crystal	space group	case	functional	remark	result
RuTi	Pm-3m	Y solute, rich limits set by the pure elements or spontaneous vacancies, ignoring other compounds	PBEsol on r2SCAN geometries	the same calculation in r2SCAN missed its lab check; this route is in doubt	equilibrium activation energy Q for diffusion via Ti vacancies in the Ru-rich limit, measured from its lowest-energy site 4.62 eV; equilibrium activation energy Q for diffusion via Ti vacancies in the Ti-rich limit, measured from its lowest-energy site 6.13 eV
amorphous InZnO_x (In/Zn = 1/1)	-	O atom (bonded to 3 In and 1 Zn at 1.99 to 2.28 Å), defect-free, quenched sample 5	LAK on r2SCAN geometries	such values missed their lab check; a learned potential made the glass	nuclear quadrupole coupling constant C_Q of ¹⁷O -1.85 MHz
NO adsorbed on the clean Cu2O(111) surface	-	coverage 0.81 per nm², intact	rev-vdW-DF2//r2SCAN+rVV10	not checked against measurements; distant slab atoms move, so it may depend on the cell's size; the surface is metastable, as it has a lower form	adsorption energy E_ads (negative = exothermic) -1.24 eV
pyridine adsorbed on Ge(111), with one Cl on each top Ge atom	-	coverage 0.80 per nm², intact	r2SCAN+rVV10	not checked against measurements	adsorption energy E_ads (negative = exothermic) -0.31 eV
amorphous SiCN:H dielectric whose H atomic fraction is 39% (represented by Si36N22C28H54)	-	one CO2 molecule, at one cell's bottleneck, in a ring of 14 Si, 8 C and 6 N atoms, centred 1.98 Å from the nearest atom of the undisturbed glass, closest contact O to H 2.27 Å, at the transition state	r2SCAN+rVV10	the glass is a bond-switching model; for the intact gas, which may also react with the glass	highest harmonic vibrational wavenumber of the guest in the rigid glass 2410 1/cm; ω_harm of the guest (2nd highest mode, fixed host) 1350 1/cm; harmonic wavenumber ν̃ of the 3rd highest guest mode in a rigid glass matrix 630 1/cm; harmonic vibrational frequency of the guest's 4th highest mode with the glass atoms frozen 620 1/cm; harmonic vibrational frequency of the guest's 5th highest mode with the glass atoms frozen 220 1/cm; harmonic vibrational frequency of the guest's 6th highest mode with the glass atoms frozen 150 1/cm
antipolar orthorhombic (Pbca) HfO2 with Ti on 12.5% of the cation sites	-	clamped to the polar phase's (001) plane at -2% biaxial strain, in its own lowest orientation, one quasi-random Hf28Ti4O64 cell	HSE06 on r2SCAN+rVV10 geometries	not checked against measurements	energy referenced to the polar Pca21 film -42.7 meV per formula unit
amorphous phase of In-Ga-Zn-O with 2:1:3 cation stoichiometry	-	O atom (neighbours Ga at 1.86 Å (which has 4 O), Zn at 1.96 Å (4 O), Zn at 2.05 Å (4 O), In at 2.26 Å (6 O)), defect-free, quenched sample 3	LAK ΔSCF on r2SCAN geometries	not checked against measurements; a learned potential made the glass	ΔE_B(O 1s) with respect to the pristine-film O average 0.60 eV
regular Si atom (as a self-trapping site) near the interface of amorphous SiO2 on amorphous InGaZnO4 (model 2)	-	5.5 Å into the amorphous SiO2 from interface 1, at a site bonded to 4 O	HISS	one site in one model; shallow levels aren't counted	only stable charge state within the gap of amorphous InGaZnO4 0.00 e